First-principles data

At the DD-PBE0 on HSE06 geometries level, a F interstitial next to a substitutional Pt dopant (F_i–Pt_Si) in diamond cubic Si (space group Fd-3m, no. 227) (charge 0, spin 1/2, about Cs symmetry, nucleus: Si with 1 F at 1.85 Å, 1 Pt at 2.25 Å and 2 Si at 2.34 Å, 2.25 Å from the atom with the most spin) (remark: sensitive to the k-mesh; the isotropic part lacks core polarization) shows a ²⁹Si isotropic hyperfine coupling constant of 16.9 MHz and an A_dip(²⁹Si) (A∥ = A_iso + 2A_dip) of -1.00 MHz. At the HSE level, interstitial Fe in β-Si3N4 (space group P63/m) (charge +2, spin 2, about Ci symmetry, nucleus: Si with 4 N at 1.70 to 1.77 Å, 2.83 Å from the atom with the most spin, mean of 2 alike, the higher in isotropic coupling's size of 2 such) (remark: the isotropic part lacks core polarization) shows a ²⁹Si isotropic hyperfine coupling constant of -0.23 MHz and an A_dip(²⁹Si) (A∥ = A_iso + 2A_dip) of -0.63 MHz. According to HSE, a vacancy of Zr in ZrSiO4 (space group I41/amd) (charge -3, spin 1/2, about Cs symmetry, nucleus: Si with 4 O at 1.60 to 1.69 Å, 1.69 Å from the atom with the most spin) (remark: this charge is never the stable one; the state is in doubt; the isotropic part lacks core polarization) has a ²⁹Si isotropic hyperfine coupling constant of 32.9 MHz and an A_dip(²⁹Si) (A∥ = A_iso + 2A_dip) of -0.99 MHz. According to PBEsol on HSE06 geometries, a Pt interstitial (Pt_i) in α-quartz SiO2 (space group P3_221, no. 154) (charge +1, spin 1/2, about C2 symmetry, nucleus: Si with 4 O at 1.59 to 1.68 Å, 2.92 Å from the atom with the most spin, mean of 2 alike) (remark: the isotropic part lacks core polarization) has a ²⁹Si isotropic hyperfine coupling constant of 1.26 MHz and an A_dip(²⁹Si) (A∥ = A_iso + 2A_dip) of -0.39 MHz. According to DD-PBE0 on HSE06 geometries, a H interstitial next to a Si-site vacancy (H_i–V_Si) in zinc blende SiGe (space group F-43m, no. 216) (an ordered alloy, charge -1, spin 1, about C3v symmetry, nucleus: Si with 4 Ge at 2.40 to 2.41 Å, 6.19 Å from the atom with the most spin, mean of 6 alike) (remark: the isotropic part lacks core polarization) has a ²⁹Si isotropic hyperfine coupling constant of -4.96 MHz and an A_dip(²⁹Si) (A∥ = A_iso + 2A_dip) of -1.15 MHz. According to PBEsol on HSE06 geometries, a F substitutional on C (F_C) in 4H-SiC (4H polytype, charge 0, spin 1/2, on the quasi-cubic site of C, about Cs symmetry, nucleus: Si with 3 C at 1.83 to 1.85 Å, with the most spin) (remark: the isotropic part lacks core polarization) has a ²⁹Si isotropic hyperfine coupling constant of -80.2 MHz and an A_dip(²⁹Si) (A∥ = A_iso + 2A_dip) of -45.9 MHz.